Relaxed structures from a DFT study of interstitial Fe in SiC (P63mc)

They can include metastable forms and reference structures, such as a clean host or a free molecule. Learned potentials proposed many of the starting structures, and made any amorphous part.

A periodic cell (C48FeSi48, charge +1, net moment 3 μB), relaxed in DD-RSH-CAM:
97
Lattice="0 0 10.0772 9.2335 5.3309 0 0 10.6619 0" pbc="T T T"
Si 3.072 5.321 0.001
Si 6.148 5.328 0.001
Si 4.604 7.988 0
Si 6.146 10.659 0.001
Si 9.222 10.652 0
Si 7.69 13.319 0.001
C 1.529 2.674 1.884
C 3.074 5.313 1.891
C 6.151 5.334 1.892
C 1.529 7.907 1.858
C 4.596 7.989 1.891
C 7.614 8.03 1.859
C 3.082 10.647 1.884
C 9.218 10.645 1.891
C 6.14 10.665 1.891
C 7.697 13.32 1.892
C 4.678 13.361 1.859
C 9.21 15.977 1.885
Si 9.094 7.174 2.447
Si 1.528 9.616 2.447
Si 3.196 12.506 2.445
Si 1.528 4.441 2.524
Si 4.62 4.457 2.526
Si 3.079 7.076 2.525
Si 6.118 7.102 2.525
Si 4.611 9.763 2.524
Si 7.668 9.788 2.525
Si 6.171 12.433 2.526
Si 9.211 12.407 2.525
Si 7.677 15.093 2.526
Fe 1.528 11.543 3.405
C 4.61 4.437 4.418
C 1.529 4.451 4.417
C 3.069 7.097 4.417
C 6.144 7.103 4.417
C 4.62 9.759 4.417
C 7.682 9.77 4.417
C 6.149 12.433 4.418
C 9.224 12.429 4.417
C 7.671 15.089 4.419
C 9.185 7.123 4.452
C 1.529 9.723 4.452
C 3.106 12.453 4.453
Si 3.075 5.326 5.045
Si 6.141 5.329 5.045
Si 4.607 7.983 5.044
Si 6.151 10.659 5.045
Si 9.219 10.658 5.043
Si 7.687 13.313 5.045
Si 1.53 2.718 5.091
Si 1.531 7.965 5.056
Si 7.665 8.003 5.056
Si 3.121 10.625 5.092
Si 4.63 13.333 5.059
Si 9.173 15.956 5.09
C 3.073 5.322 6.929
C 6.148 5.327 6.929
C 1.531 7.981 6.938
C 4.606 7.987 6.928
C 7.679 7.994 6.937
C 6.147 10.659 6.929
C 9.222 10.655 6.928
C 4.614 13.324 6.94
C 7.689 13.319 6.929
C 1.53 2.664 6.954
C 3.074 10.651 6.955
C 9.22 15.983 6.954
Si 3.077 3.553 7.568
Si 1.532 6.202 7.558
Si 4.61 6.213 7.563
Si 7.678 6.218 7.568
Si 3.072 8.867 7.567
Si 6.139 8.884 7.558
Si 9.217 8.886 7.567
Si 1.531 11.544 7.569
Si 4.618 11.547 7.568
Si 7.687 11.544 7.563
Si 6.157 14.214 7.559
Si 9.226 14.199 7.568
C 1.532 6.196 9.447
C 6.133 8.887 9.447
C 6.163 14.218 9.449
C 3.076 3.546 9.459
C 4.609 6.213 9.458
C 7.684 6.218 9.458
C 3.067 8.873 9.458
C 9.219 8.878 9.458
C 1.531 11.544 9.46
C 4.611 11.549 9.459
C 7.687 11.544 9.458
C 9.229 14.204 9.459
Si 1.53 7.966 10.049
Si 7.666 8.001 10.049
Si 4.628 13.332 10.049
Si 1.529 2.66 10.069
Si 3.07 10.653 10.069
Si 9.223 15.985 10.069

A periodic cell (C48FeSi48, charge +2, net moment 4 μB), relaxed in HSE06 with forces of up to 0.14 eV/Å left:
97
Lattice="0 0 10.0772 9.2335 5.3309 0 0 10.6619 0" pbc="T T T"
Si 3.072 5.323 -0.001
Si 6.147 5.328 -0.001
Si 4.605 7.986 -0.001
Si 6.147 10.659 -0.001
Si 9.22 10.654 0
Si 7.689 13.319 0
C 1.524 2.659 1.894
C 3.073 5.309 1.891
C 6.157 5.334 1.89
C 1.528 7.903 1.856
C 4.593 7.989 1.891
C 7.61 8.03 1.856
C 3.066 10.649 1.894
C 9.216 10.642 1.891
C 0 10.66 1.901
C 6.136 10.666 1.89
C 7.699 13.325 1.891
C 4.683 13.364 1.853
Si 9.087 7.183 2.43
Si 1.532 9.607 2.43
Si 3.201 12.509 2.399
Si 1.526 4.447 2.527
Si 4.623 4.46 2.522
Si 3.08 7.073 2.523
Si 6.115 7.1 2.523
Si 4.615 9.758 2.527
Si 7.666 9.79 2.523
Si 6.175 12.433 2.522
Si 9.208 12.405 2.523
Si 7.678 15.093 2.53
Fe 1.588 0.916 3.509
C 4.606 4.436 4.414
C 1.529 4.46 4.418
C 3.069 7.1 4.414
C 6.144 7.098 4.413
C 9.194 7.108 4.433
C 1.52 9.737 4.433
C 4.628 9.754 4.418
C 7.685 9.767 4.414
C 3.096 12.448 4.434
C 6.146 12.43 4.414
C 9.221 12.431 4.413
C 7.668 15.088 4.42
Si 3.077 5.332 5.048
Si 6.138 5.327 5.048
Si 4.609 7.976 5.048
Si 6.157 10.658 5.048
Si 9.213 10.663 5.048
Si 7.684 13.312 5.048
Si 1.516 2.752 5.114
Si 1.528 7.957 5.054
Si 7.657 8.004 5.054
Si 3.142 10.597 5.113
Si 4.641 13.34 5.059
Si 9.158 15.947 5.104
C 3.071 5.323 6.929
C 6.145 5.326 6.929
C 1.529 7.985 6.933
C 4.606 7.986 6.929
C 7.681 7.99 6.933
C 6.147 10.657 6.929
C 9.22 10.654 6.929
C 4.611 13.322 6.935
C 7.687 13.318 6.929
C 1.528 2.663 6.959
C 3.072 10.651 6.958
C 9.219 15.982 6.956
Si 3.08 3.556 7.57
Si 1.53 6.202 7.558
Si 4.609 6.212 7.565
Si 7.674 6.216 7.569
Si 3.071 8.861 7.57
Si 6.138 8.882 7.558
Si 9.21 8.888 7.57
Si 1.527 11.541 7.567
Si 4.622 11.548 7.57
Si 7.686 11.544 7.565
Si 6.157 14.214 7.558
Si 9.223 14.196 7.569
C 1.531 6.196 9.446
C 6.133 8.887 9.446
C 6.163 14.218 9.445
C 3.074 3.546 9.46
C 4.609 6.212 9.458
C 7.686 6.217 9.461
C 3.066 8.873 9.46
C 9.219 8.878 9.46
C 1.532 11.544 9.456
C 4.609 11.548 9.46
C 7.686 11.545 9.458
C 9.229 14.206 9.461
Si 1.529 7.964 10.044
Si 7.663 8.002 10.044
Si 4.631 13.334 10.04
Si 1.528 2.659 10.059
Si 3.068 10.653 10.059
Si 9.226 15.987 10.063

A periodic cell (C48FeSi48, charge -2), relaxed in HSE06:
97
Lattice="0 0 10.0772 9.2335 5.3309 0 0 10.6619 0" pbc="T T T"
Si 4.599 2.657 0.018
Si 0.001 5.333 0.017
Si 3.075 5.334 0.018
Si 6.153 5.329 0.018
Si 9.216 5.321 0
Si 1.538 8.015 0.016
Si 4.619 7.998 0.018
Si 7.709 7.987 0.016
Si 6.156 10.659 0.018
Si 7.691 13.328 0.018
Fe 1.533 0.886 1.279
C 4.628 2.673 1.9
C 1.541 2.786 1.943
C 6.132 5.323 1.904
C 9.124 5.268 1.945
C 3.076 5.352 1.904
C 1.537 7.983 1.897
C 4.634 7.986 1.903
C 7.682 8.002 1.897
C 3.182 10.605 1.944
C 6.172 10.651 1.903
C 9.231 10.683 1.903
C 7.676 13.312 1.904
Si 3.092 1.787 2.542
Si 4.598 4.445 2.526
Si 7.671 4.43 2.53
Si 1.535 4.461 2.528
Si 3.084 7.12 2.524
Si 6.159 7.093 2.525
Si 9.211 7.115 2.54
Si 1.534 9.752 2.541
Si 4.63 9.763 2.528
Si 7.707 9.773 2.524
Si 6.147 12.423 2.525
Si 9.222 12.45 2.525
C 3.078 1.778 4.433
C 4.606 4.442 4.427
C 7.667 4.427 4.429
C 1.536 4.469 4.427
C 3.08 7.114 4.426
C 6.157 7.101 4.426
C 9.227 7.109 4.431
C 1.536 9.768 4.431
C 4.639 9.759 4.427
C 7.701 9.773 4.426
C 6.149 12.432 4.426
C 9.227 12.445 4.426
Si 1.536 2.677 5.025
Si 4.609 2.662 5.048
Si 0.002 5.337 5.05
Si 3.072 5.337 5.049
Si 9.221 5.324 5.024
Si 1.538 8.002 5.048
Si 4.623 7.997 5.049
Si 7.698 7.993 5.048
Si 3.087 10.654 5.025
Si 6.159 10.655 5.049
Si 7.686 13.326 5.05
Si 6.149 5.324 5.05
C 1.536 2.673 6.908
C 4.617 2.667 6.935
C 3.079 5.334 6.938
C 6.149 5.331 6.939
C 9.223 5.325 6.908
C 1.539 7.992 6.934
C 4.617 7.993 6.938
C 7.689 7.998 6.935
C 3.084 10.657 6.908
C 6.158 10.663 6.938
C 9.23 10.664 6.939
C 7.691 13.324 6.939
Si 1.537 0.887 7.541
Si 0.003 3.55 7.566
Si 3.071 3.55 7.565
Si 6.155 3.554 7.574
Si 1.538 6.219 7.574
Si 4.615 6.22 7.576
Si 7.699 6.218 7.565
Si 0.001 8.889 7.565
Si 3.076 8.89 7.566
Si 6.155 8.886 7.574
Si 4.61 11.549 7.566
Si 7.694 11.55 7.576
C 1.541 0.89 9.331
C 3.085 3.567 9.453
C 6.152 3.553 9.466
C 1.539 6.224 9.465
C 4.616 6.221 9.466
C 7.68 6.221 9.453
C 3.085 8.873 9.454
C 6.16 8.884 9.465
C 9.226 8.897 9.454
C 4.632 11.552 9.454
C 7.694 11.551 9.466
C 9.227 14.203 9.453
Si 1.538 2.683 10.075
Si 3.092 10.654 10.076

A periodic cell (C48FeSi48, charge +2), relaxed in DD-RSH-CAM with forces of up to 0.14 eV/Å left:
97
Lattice="0 0 10.0772 9.2335 5.3309 0 0 10.6619 0" pbc="T T T"
Si 1.53 2.649 0
Si 3.071 5.32 -0.001
Si 0 10.66 0
Si 3.061 10.66 0
C 1.528 2.623 1.932
C 3.072 5.302 1.893
C 6.165 5.338 1.892
C 1.529 7.883 1.852
C 4.585 7.997 1.892
C 7.593 8.042 1.852
C 9.22 10.632 1.892
C 0.02 10.672 1.931
C 3.038 10.671 1.932
C 6.129 10.669 1.892
C 7.707 13.329 1.892
C 4.699 13.373 1.851
Si 1.528 4.434 2.546
Si 4.629 4.466 2.525
Si 3.082 7.065 2.526
Si 6.106 7.105 2.525
Si 9.047 7.202 2.459
Si 1.528 9.562 2.459
Si 4.606 9.766 2.546
Si 7.661 9.797 2.525
Si 6.184 12.436 2.525
Si 9.207 12.395 2.526
Si 3.244 12.533 2.46
Si 7.684 15.097 2.546
Fe 1.529 11.543 3.229
C 0.003 1.762 4.406
C 1.53 4.447 4.429
C 4.604 4.434 4.415
C 3.068 7.105 4.416
C 6.149 7.099 4.416
C 1.529 9.781 4.406
C 4.618 9.76 4.429
C 7.689 9.764 4.416
C 3.056 12.424 4.407
C 6.143 12.43 4.415
C 9.224 12.435 4.416
C 7.674 15.091 4.429
Si 1.53 7.978 5.046
Si 7.675 7.995 5.046
Si 4.618 13.327 5.047
Si 1.53 2.711 5.092
Si 3.073 5.33 5.053
Si 6.14 5.325 5.053
Si 4.61 7.983 5.053
Si 3.114 10.629 5.092
Si 6.154 10.656 5.052
Si 9.221 10.66 5.053
Si 7.683 13.314 5.052
Si 9.179 15.959 5.093
C 3.072 5.324 6.934
C 6.145 5.326 6.933
C 1.53 7.995 6.929
C 4.606 7.987 6.933
C 7.69 7.986 6.928
C 6.149 10.658 6.933
C 9.222 10.654 6.934
C 4.603 13.318 6.929
C 7.687 13.318 6.933
C 1.53 2.659 6.952
C 3.07 10.654 6.952
C 9.224 15.985 6.952
Si 3.074 3.552 7.569
Si 1.531 6.207 7.554
Si 4.609 6.213 7.568
Si 7.68 6.213 7.569
Si 3.073 8.873 7.569
Si 6.143 8.881 7.554
Si 9.222 8.883 7.569
Si 1.531 11.543 7.57
Si 4.615 11.544 7.569
Si 7.687 11.544 7.568
Si 6.153 14.212 7.555
Si 9.223 14.203 7.569
C 1.532 6.197 9.445
C 6.135 8.887 9.445
C 6.161 14.217 9.444
C 3.07 3.542 9.466
C 4.609 6.213 9.463
C 7.691 6.216 9.467
C 3.065 8.881 9.467
C 9.226 8.873 9.466
C 1.531 11.544 9.464
C 4.605 11.547 9.466
C 7.688 11.544 9.463
C 9.231 14.212 9.466
Si 1.53 7.964 10.041
Si 7.664 8.002 10.041
Si 4.63 13.333 10.041
Si 6.149 5.327 10.076
Si 4.604 7.99 10.076
Si 6.145 10.659 10.076
Si 9.223 10.651 10.076
Si 7.69 13.321 10.076

A periodic cell (C48FeSi48, charge +2, net moment 4 μB), relaxed in DD-RSH-CAM:
97
Lattice="0 0 10.0772 9.2335 5.3309 0 0 10.6619 0" pbc="T T T"
C 4.687 13.366 1.85
C 1.524 2.656 1.896
C 3.074 5.305 1.89
C 6.159 5.336 1.89
C 1.528 7.889 1.851
C 4.59 7.989 1.89
C 7.599 8.038 1.85
C 3.065 10.65 1.896
C 9.215 10.639 1.89
C 0.002 10.66 1.904
C 6.133 10.669 1.89
C 7.702 13.324 1.89
Si 9.071 7.194 2.424
Si 1.534 9.587 2.422
Si 3.212 12.514 2.411
Si 1.526 4.444 2.53
Si 4.626 4.46 2.523
Si 3.081 7.067 2.524
Si 6.111 7.102 2.523
Si 4.613 9.758 2.53
Si 7.661 9.794 2.524
Si 6.176 12.436 2.523
Si 9.207 12.4 2.524
Si 7.68 15.094 2.531
Fe 1.564 0.905 3.471
C 4.608 4.438 4.414
C 1.529 4.46 4.422
C 3.07 7.098 4.415
C 6.142 7.1 4.413
C 9.19 7.116 4.431
C 1.526 9.731 4.43
C 4.628 9.755 4.422
C 7.683 9.77 4.414
C 6.148 12.432 4.413
C 9.222 12.429 4.413
C 3.099 12.45 4.434
C 7.668 15.088 4.423
Si 3.079 5.33 5.05
Si 6.14 5.33 5.05
Si 4.608 7.977 5.05
Si 6.157 10.661 5.049
Si 7.687 13.312 5.05
Si 1.521 2.751 5.115
Si 1.529 7.956 5.056
Si 7.656 8.006 5.056
Si 3.143 10.601 5.115
Si 9.214 10.662 5.05
Si 4.64 13.339 5.059
Si 9.158 15.947 5.106
C 3.072 5.322 6.931
C 6.147 5.326 6.931
C 1.53 7.987 6.936
C 4.606 7.987 6.932
C 7.683 7.99 6.935
C 6.146 10.658 6.93
C 9.221 10.654 6.932
C 4.611 13.322 6.936
C 7.688 13.319 6.931
C 1.529 2.663 6.958
C 3.073 10.651 6.958
C 9.22 15.983 6.955
Si 3.08 3.556 7.57
Si 1.531 6.203 7.556
Si 4.609 6.211 7.564
Si 7.676 6.216 7.571
Si 3.072 8.864 7.571
Si 6.139 8.883 7.558
Si 9.213 8.887 7.571
Si 1.528 11.542 7.568
Si 4.621 11.548 7.57
Si 7.685 11.544 7.564
Si 6.157 14.215 7.56
Si 9.223 14.198 7.571
C 1.531 6.195 9.445
C 6.132 8.886 9.446
C 6.163 14.218 9.447
C 3.074 3.545 9.46
C 4.609 6.212 9.459
C 7.687 6.217 9.462
C 3.066 8.874 9.461
C 9.22 8.876 9.46
C 1.532 11.544 9.457
C 4.609 11.548 9.46
C 7.687 11.544 9.459
C 9.23 14.207 9.463
Si 1.529 7.962 10.04
Si 7.662 8.002 10.04
Si 4.631 13.333 10.039
Si 1.529 2.658 10.061
Si 3.071 5.321 10.074
Si 6.148 5.328 10.076
Si 4.604 7.987 10.075
Si 3.068 10.654 10.062
Si 6.146 10.659 10.074
Si 9.221 10.652 10.075
Si 7.69 13.319 10.076
Si 9.227 15.988 10.067

A periodic cell (C48FeSi48, charge -2), relaxed in DD-RSH-CAM:
97
Lattice="0 0 10.0772 9.2335 5.3309 0 0 10.6619 0" pbc="T T T"
Si 1.539 2.682 -0.001
Si 4.598 2.656 0.017
Si 0.001 5.333 0.017
Si 3.075 5.334 0.017
Si 6.154 5.329 0.017
Si 9.218 5.323 0.001
Si 1.538 8.017 0.016
Si 4.619 7.998 0.017
Si 7.71 7.987 0.016
Si 3.092 10.655 0
Si 6.156 10.659 0.017
Si 7.691 13.328 0.017
Fe 1.532 0.886 1.28
C 4.627 2.672 1.9
C 1.541 2.781 1.94
C 3.076 5.349 1.904
C 6.134 5.324 1.904
C 9.129 5.271 1.942
C 1.537 7.984 1.898
C 4.632 7.987 1.903
C 7.683 8.002 1.897
C 3.178 10.607 1.941
C 6.17 10.652 1.903
C 9.231 10.682 1.903
C 7.678 13.313 1.904
Si 3.09 1.785 2.539
Si 4.599 4.443 2.524
Si 7.673 4.432 2.529
Si 1.534 4.459 2.527
Si 3.082 7.119 2.523
Si 6.159 7.095 2.523
Si 9.212 7.115 2.539
Si 1.534 9.753 2.539
Si 4.628 9.763 2.527
Si 7.706 9.772 2.523
Si 6.147 12.425 2.524
Si 9.223 12.45 2.524
C 3.077 1.777 4.432
C 4.605 4.441 4.425
C 7.667 4.428 4.427
C 1.536 4.469 4.426
C 3.079 7.115 4.424
C 6.158 7.1 4.425
C 9.228 7.109 4.431
C 1.536 9.769 4.431
C 4.638 9.759 4.426
C 7.701 9.772 4.424
C 6.148 12.431 4.425
C 9.227 12.446 4.425
Si 1.536 2.677 5.026
Si 4.609 2.662 5.048
Si 0.002 5.338 5.049
Si 3.072 5.339 5.049
Si 6.148 5.324 5.05
Si 9.221 5.324 5.026
Si 1.537 8.002 5.048
Si 4.624 7.995 5.049
Si 7.698 7.993 5.048
Si 3.086 10.655 5.026
Si 6.159 10.654 5.048
Si 7.684 13.325 5.05
C 1.536 2.674 6.91
C 4.616 2.666 6.934
C 3.077 5.335 6.937
C 6.15 5.33 6.939
C 9.224 5.326 6.91
C 1.538 7.994 6.935
C 4.618 7.993 6.938
C 7.691 7.997 6.935
C 3.084 10.656 6.91
C 6.158 10.661 6.937
C 9.23 10.665 6.938
C 7.69 13.324 6.938
Si 1.538 0.888 7.544
Si 0.002 3.551 7.567
Si 3.073 3.551 7.566
Si 6.153 3.553 7.575
Si 1.538 6.221 7.575
Si 4.615 6.22 7.576
Si 7.698 6.218 7.566
Si 0 8.889 7.566
Si 3.077 8.889 7.567
Si 6.156 8.884 7.575
Si 4.612 11.548 7.566
Si 7.694 11.55 7.576
C 1.542 0.891 9.339
C 3.086 3.568 9.454
C 6.151 3.552 9.467
C 1.54 6.226 9.467
C 4.617 6.22 9.467
C 7.681 6.22 9.453
C 3.085 8.874 9.454
C 6.161 8.883 9.466
C 9.227 8.898 9.454
C 4.632 11.551 9.454
C 7.695 11.551 9.467
C 9.227 14.205 9.453
